amorphous In-Zn oxide (In:Zn = 1:2), Zn atom (neighbours O at 1.93, 1.96, 1.97 and 2.05 Å; nearest metal Zn at 3.08 Å; 2.43 Å from the defect) at interstitial H (charge +1; as a hydroxyl; nearest metals Zn at 2.4 Å, Zn at 2.5 Å, Zn at 2.6 Å, Zn at 2.7 Å and In at 2.7 Å) by HSE06 on r2SCAN geometries (remark: such values missed their lab check; a learned potential made the glass) → C_Q (e²qQ/h) of ⁶⁷Zn 15.0 MHz, asymmetry ηQ of the quadrupole coupling tensor 0.39
amorphous gallium-zinc oxide (1:5 Ga:Zn), Zn atom (bonded to 4 O at 1.85 to 2.37 Å), undefected host, quenched structure no. 6 by LAK on r2SCAN geometries (remark: such values missed their lab check; a learned potential made the glass) → C_Q (e²qQ/h) of ⁶⁷Zn -40.4 MHz
amorphous gallium-zinc oxide (1:2 Ga:Zn), Zn atom (bonded to 4 O; 3.54 Å from the defect) at an O vacancy (charge +2; the missing O was bonded to 1 Ga and 2 Zn; nearest metals Zn at 1.7 Å, Ga at 2.6 Å, Zn at 3.1 Å, Zn at 3.2 Å and Ga at 3.3 Å) by HSE06 on r2SCAN geometries (remark: such values missed their lab check; a learned potential made the glass) → C_Q (e²qQ/h) of ⁶⁷Zn 14.4 MHz